First-principles data

H2* → 2 H* on CO-precovered Mo(110) (12.5 CO/nm²), surface cell area 1.12 nm² by rev-vdW-DF2 (remark: this method missed its lab check on clean surfaces' barriers; it binds differently on the clean surface) -> transition-state destabilization relative to the clean surface, both energies referenced to the gas (positive = less stable) 1.08 eV
reaction Ru(C6H6)(chd)* + O* → Ru(cyclo[CH2CHCHCHCHCH])(C6H6)* + OH* on Ru(0001) precovered with 7.5 O per nm², 1.59 nm² cell, chd: 1,3-cyclohexadiene by r2SCAN+rVV10//rev-vdW-DF2 (remark: the same calculation in rev-vdW-DF2 missed its lab check on clean surfaces' barriers; the clean surface's cell may differ in width) -> transition-state destabilization relative to the clean surface, both energies referenced to the gas (positive = less stable) 0.52 eV
the reaction Rh(acac)(cod)* → Rh(cod)* + acac* on Rh(111) precovered with 5.1 H per nm², 1.57 nm² cell, acac: acetylacetonate, cod: 1,5-cyclooctadiene by RPBE//rev-vdW-DF2 (remark: DFT didn't follow the whole path; an earlier saddle may be higher; the clean surface's value is doubtful) -> transition-state destabilization relative to the clean surface, both energies referenced to the gas (positive = less stable) 0.30 eV